Calculated properties

formula & system & theory & remark & charge transition level above the Si VBM for 0 → -1, at the fixed geometry of the initial charge state [eV] & energy gained by relaxing the defect in charge state -1 from the geometry of charge state 0 [eV] & charge transition level above the Si VBM for -1 → 0, at the fixed geometry of the initial charge state [eV] & energy gained by relaxing the defect in charge state 0 from the geometry of charge state -1 [eV] & ΔQ (0/-1) [amu^½ Å] \\
\hline
near-interface Si vacancy in SiO$_2$/Si(111) & 7.8 Å into Si from interface 2, 4-fold Si-coordinated site & hybrid DFT (HSE06) & one site in one model; a nearby site is lower; a lower state of another sort isn't counted; this method missed its lab check & 1.00 & 0.20 & 0.63 & 0.17 & 2.6 \\